| formula | space group | system | method | result |
|---|---|---|---|---|
| SrCaMoO5 | #19 | - | DFT-r2SCAN | formation energy -2.83 eV per atom |
| CdPb2As2 | #166 | - | r2SCAN+rVV10 | volume 26.4 Å³ per atom |
| W2O5I2 | #15 | - | r2SCAN+D4 | net magnetic moment 0.00 μB per atom |
| Ba2Ge2Bi | #12 | - | DFT-r2SCAN | calculated band gap 0.00 eV |
| Mn2Al9 | Cmcm | - | r2SCAN+DMFT at 600 K with a fixed double counting | magnetic ions' share of the states at the poorer edge of the gap by DMFT, taken as 0 if there is no gap or a wide band sets it 0.00 % |
| SiSe | #62 | - | r2SCAN+rVV10 | formation energy 0.03 eV per atom |
| Nb2Mo2Mn8InAlSn2 | #123 | double counting: fixed, bands: r2scan, kelvin: 600 | r2SCAN+DMFT at 600 K with a fixed double counting, paramagnetic | paramagnet's gap by DMFT 0.0 eV; paramagnet's largest lasting local moment along one axis by DMFT 0.94 μB; largest instantaneous local moment along one axis by DMFT 2.21 μB |
| Ti2FeCoSi | #8 | - | DFT-r2SCAN | formation energy -0.51 eV per atom |
| LiBiS2 | #62 | - | r2SCAN+rVV10 | formation energy -0.84 eV per atom |
| rocksalt SnSb | #225 | - | the relaxation of a second structure type (r2SCAN+rVV10) | calculated change of the functional's gap to the zinc-blende form 0.00 eV; change of volume to the zinc-blende form 37.7 % |
| Sr4MnO6 | R-3c | - | r2SCAN+U | volume 14.4 Å³ per atom |
| BaZrN2 | #129 | - | diffusion Monte Carlo on cohesion (with LDA's fixed nodes) | cohesive energy by diffusion Monte Carlo 5.95 eV per atom |
| AuReN2 | #194 | - | a learned potential, on a structure that the potential relaxed and DFT didn't | volume by a learned potential, on a structure that it relaxed and DFT didn't 11.53 Å³ per atom; formation energy by a learned potential, on a structure that it relaxed and DFT didn't 0.166 eV per atom; energy above rivals by a learned potential, on a structure that it relaxed and DFT didn't 190 meV per atom |
| MgAuInS2 | #143 | - | r2SCAN+rVV10 | net magnetic moment 0.00 μB per atom |
| Ba3Sb4 | P41 | - | the learned potential PET-MAD, at its own relaxed structure and not DFT's | volume in a learned potential, at its own relaxed structure 40.32 Å³ per atom; formation energy in a learned potential, at its own relaxed structures -1.021 eV per atom; energy above rivals in a learned potential, at its own relaxed structures 85 meV per atom |
| FePd | I41/amd | double counting: fixed, bands: pbesol, kelvin: 600 | PBEsol+DMFT at 600 K with a fixed double counting, paramagnetic | paramagnet's gap by DMFT 0.0 eV; paramagnet's largest lasting local moment along one axis by DMFT 2.75 μB; largest instantaneous local moment along one axis by DMFT 2.90 μB |
| TiAu8 | #139 | - | DFT-r2SCAN | formation energy -0.11 eV per atom |
| Cu3Al20Sb21 | #1 | - | DFT-r2SCAN | energy above competing phases 51 meV/atom |
| Fe5Co2 | #166 | (10-14)-oriented surface | DFT-r2SCAN | surface energy 2.79 J/m² |
| U4Co4GaAl | #10 | - | DFT-r2SCAN | density 13.66 g/cm³; energy above competing phases -4 meV/atom; cohesive energy 4.99 eV/atom; states at Fermi level 0.77 per eV per atom |
| AgNi4O5 | C2/m | - | r2SCAN+U | net magnetic moment 0.00 μB per atom |
| CuBS2 | P-1 | - | DFT-r2SCAN | density 3.14 g/cm³; cohesive energy 4.39 eV/atom |
| ZnGe2P2 | #5 | - | r2SCAN+rVV10 | formation energy -0.22 eV per atom |
| WCuSi2 | C2/m | - | DFT-r2SCAN | formation energy -0.05 eV per atom |